When the reaction [C6H6N]* + HfCl4 → Cl* + [C6H6N]HfCl3 at a full inhibitor layer of aniline (bound by aniline + OH* → C6H6N* + H2O; 4.6 per nm²) on hydroxylated m-HfO$_{2}$($\bar{1}$11) (2.3 terminal OH/nm², 2.3 bridging OH/nm²) (1.31 nm² cell, gas at 10 Pa) is calculated with transition-state theory on r²SCAN+rVV10 (remark: not checked against measurements; a higher saddle may lie on the way; an unconfirmed saddle; with estimated vibrations), the log10(net TOF / s⁻¹) at 150 °C, without competing reactions is -30.4, the log10(net TOF / s⁻¹) at 250 °C, without competing reactions is -24.9 and the log10(net TOF / s⁻¹) at 350 °C, without competing reactions is -21.1.

We ran transition-state theory on ωB97M-V//r²SCAN+rVV10 on the reaction OH* + Si(nBu)(OH)3 → C4H11O3Si* + H2O (Si(nBu)(OH)3 = butyltrihydroxysilane) on a-SiO$_{2}$ (4.1 OH/nm²) (1.45 nm² cell, gas at 10 Pa) (remark: r2SCAN+rVV10 missed its lab check on sticking probabilities; a higher saddle may lie on the way; one patch of a glass that a learned potential made; the adsorbed and transition states count from slightly different forms of the surface; the reference surface relaxed to a lower form; the slab has a lower form) and found that its log10(net TOF / s⁻¹) at 150 °C, without competing reactions is -5.6, its log10(net TOF / s⁻¹) at 250 °C, without competing reactions is -5.3, its log10(net TOF / s⁻¹) at 350 °C, without competing reactions is -5.2 and its log10(net TOF / s⁻¹) at 450 °C, without competing reactions is -5.0.

We ran transition-state theory on HSE06-D3(BJ)//r²SCAN+rVV10 on the reaction Si(NCO)4 → SiC4N4O4* (in which the surface's Si-N bond parts) on amorphous Si$_{3}$N$_{4}$, surface groups: 4.3 NH$_{2}$/nm² + 4.3 NH/nm² (1.16 nm² cell, gas at 10 Pa) (remark: r2SCAN+rVV10 missed its lab check on sticking probabilities; its edge-sharing tetrahedra may be unusually reactive; one patch of a glass that a learned potential made; the adsorbed and transition states count from slightly different forms of the surface; the product can fall back, so it assumes a further step that takes 1 s; the reference surface relaxed to a lower form; the slab has a lower form; the surface rearranged as it relaxed; with estimated vibrations) and found that its log10(net TOF / s⁻¹) at 150 °C, without competing reactions is -1.1, its log10(net TOF / s⁻¹) at 250 °C, without competing reactions is -1.7, its log10(net TOF / s⁻¹) at 350 °C, without competing reactions is -2.1 and its log10(net TOF / s⁻¹) at 450 °C, without competing reactions is -3.1.

When the reaction Mo(CO)6 → Mo(CO)5* + CO on θ-TaN(0001), with a full layer of NH in the places of the next N (0.89 nm² cell, gas at 10 Pa) is calculated with transition-state theory on rev-vdW-DF2//r²SCAN+rVV10 (remark: not checked against measurements; a product has no bond to the surface, and might desorb; a structure isn't fully relaxed; its electronic state is in doubt), the Arrhenius activation energy for desorption of the gaseous product at 250 °C is 0.10 eV and the log10 k$_{des}$ (k$_{des}$ in s⁻¹) for the gaseous product at 250 °C is 12.9.

We ran transition-state theory on optB88-vdW//r²SCAN+rVV10 on the reaction [C8H17O3P]H* + MoO2Cl2 → [C8H17O3P]MoOCl2(OH)* at a full inhibitor layer of octylphosphonic acid (bound by OctPO3H2 → PC8H18O3* + ½ H2; 5.9 per nm²), less one molecule per cell, on bare Mo(110) surface (1.54 nm² cell, gas at 10 Pa) (remark: not checked against measurements; an unconfirmed saddle; other bonds change too; the product can fall back, so it assumes a further step that takes 1 s; the reference layer relaxed to a lower form; with estimated vibrations) and found that its log10(net TOF / s⁻¹) at 250 °C, without competing reactions is -10.7, its log10(net TOF / s⁻¹) at 400 °C, without competing reactions is -11.5 and its log10(net TOF / s⁻¹) at 550 °C, without competing reactions is -12.0.

When tricarbonyl(trimethylenemethane)ruthenium adsorbed on a full inhibitor layer of HCOOH (bound by HCOOH → CHO2* + ½ H2; 6.7 per nm²), less one molecule per cell, on bare Cu(111) surface (1.48 nm² cell, gas at 10 Pa) is calculated with transition-state theory on r²SCAN+rVV10 (remark: not checked against measurements; with estimated vibrations), the common logarithm of the fraction of sites occupied by the intact molecule at equilibrium at 250 °C, disregarding reactions is -6.9.

When the initial uptake of Si3H8 with no inhibitor on Si0.5Ge0.5(100)-(2×1), with one Cl on each dimer atom versus amorphous SiO2 with 4.1 OH per nm² (precursor at 10 Pa) is calculated with transition-state theory on ωB97M-V//r²SCAN+rVV10 (no better than guessing on published processes) (remark: r2SCAN+rVV10 missed its lab check on sticking probabilities; first steps on ideal surfaces, not a film's selectivity; one patch of a glass that a learned potential made; the limits are for a further step that takes 1 s or no time; the slab has a lower form; this approach missed its lab check on selectivity; uptake on Cl-terminated SiGe may be too low), the lower limit of the log10 uptake rate ratio (Cl-terminated SiGe to SiO$_{2}$) at 400 °C is -4.3, the lower limit of the log10 uptake rate ratio (Cl-terminated SiGe to SiO$_{2}$) at 500 °C is -3.7, the lower limit of the log10 uptake rate ratio (Cl-terminated SiGe to SiO$_{2}$) at 600 °C is -3.3, the upper bound on log₁₀[r$_{uptake}$(Cl-terminated SiGe)/r$_{uptake}$(SiO$_{2}$)] at T = 400 °C is 0.5, the upper bound on log₁₀[r$_{uptake}$(Cl-terminated SiGe)/r$_{uptake}$(SiO$_{2}$)] at T = 500 °C is 0.5 and the upper bound on log₁₀[r$_{uptake}$(Cl-terminated SiGe)/r$_{uptake}$(SiO$_{2}$)] at T = 600 °C is 0.4.

We ran r²SCAN+rVV10 on the reaction Ru(cymene)(chd) → Ru(cymene)* + chd* (Ru(cymene)(chd) = (1,3-cyclohexadiene)(p-cymene)ruthenium) at a full inhibitor layer of aniline (bound by aniline → C6H6N* + ½ H2; 4.5 per nm²), less one molecule per cell, on clean (100) surface of TiN (1.78 nm² cell) (remark: not checked against measurements; a structure isn't fully relaxed; from a constrained structure, not a true saddle; the inhibitors move aside, over an unknown barrier) and found that its transition-state energy relative to the separated reactants is 4.71 eV.

We ran r²SCAN+rVV10 on the reaction AlMe3 → C3H8Al* + H* (by C-H scission; AlMe3 = trimethylaluminium) on non-crystalline RuO$_{2}$ skin on Ru(0001) carrying 3.8 OH groups per nm² (native oxide of ruthenium, modelled) (1.57 nm² cell) (remark: this method missed its lab check on barriers; a structure isn't fully relaxed; one patch of a glass that a learned potential made; other bonds change too; the reference surface relaxed to a lower form) and found that its transition-state energy relative to the separated reactants is -1.07 eV and its maximum activation energy from any minimum along the reaction path is 1.70 eV.

We ran HSE06-D3(BJ)//r²SCAN+rVV10 on the reaction PH2(tBu) → PH2* + tBu* (PH2(tBu) = (tert-butyl)phosphine) on clean Ge(100)-p(2×2) with buckled dimers (1.28 nm² cell) (remark: not checked against measurements) and found that its reaction energy to the adsorbed products, relative to the separated reactants is -1.80 eV.

When the reaction Ru(EtCp)* + H2 → RuH(EtCp)* + H* (with that H on an atom that held the fragment) on amorphous WO3 with 4.1 OH per nm² (a model of tungsten's native oxide), carrying the product of O-H* + Ru(EtCp)(NC4H4) → O-Ru(EtCp)* + pyrrole (1.46 nm² cell) is calculated with r²SCAN+rVV10 (remark: not checked against measurements; one patch of a glass that a learned potential made; the reference surface relaxed to a lower form), the transition-state energy relative to the separated reactants is 0.91 eV and the reaction energy to the adsorbed products, relative to the separated reactants is 0.32 eV.

When the reaction O-[C3H9Si]* + MoCl5 → O-MoCl4* + [C3H9Si]Cl at a full inhibitor layer of (dimethylamino)trimethylsilane (bound by SiMe3(NMe2) + H* → SiC3H9* + C2H7N; 2.3 per nm²), less one molecule per cell, on rutile SnO$_{2}$(110), hydroxylated (terminal OH: 4.7 nm⁻², bridging OH: 4.7 nm⁻²) (1.29 nm² cell, gas at 10 Pa) is calculated with transition-state theory on r²SCAN+rVV10 (remark: not checked against measurements; a higher saddle may lie on the way; an unconfirmed saddle; sensitive to the slab's thickness; with estimated vibrations), the log₁₀ of the Arrhenius prefactor for the surface reaction starting from the adsorbed state, in s⁻¹, at 400 °C is 13.2 and the decadic logarithm of the rate coefficient in s⁻¹ for reaction out of the adsorbed state at 400 °C is -15.5.